Computed values

1. Ga2Mo (space group P6222, no. 180), (0001)-plane biaxial strain: -1.5%: DFT-PBEsol volume 17.0 Å³ per atom
2. NbTaMo2As6 (space group Cm, no. 8), external pressure of 6 GPa: DFT-PBEsol volume 16.9 Å³ per atom
3. Hg3MgTe4 (space group P-4m2, no. 115): vdW-DF-cx volume 34.1 Å³ per atom
4. SiSn (space group P63mc, no. 186): PET-OMat-S (machine-learned potential) volume 28.0 Å³ per atom
5. SnMg2Se4 (space group Cmc21, no. 36): DFT-HSE06 volume 23.7 Å³ per atom
6. IrMoTaMn (space group P-43m, no. 215): rVV10 volume 15.6 Å³ per atom
7. Pb2S3 (space group P21/c, no. 14), external pressure of 0.5 GPa: PET-OMat-S (machine-learned potential) volume 26.2 Å³ per atom
8. AgCsC2 (space group P42/mmc, no. 131): DFT-PBEsol volume 29.5 Å³ per atom